First-principles data

zinc-blende InP in F-43m, interstitial Ag by HSE06 -> distance from the Ag atom to its nearest neighbour, P (charge +1) 2.58 Å